Computed values

rVV10 predicts that Mn₃MoS₈ (R-3m) (remark: doubtful) has an enthalpy of formation of -0.66 eV/atom.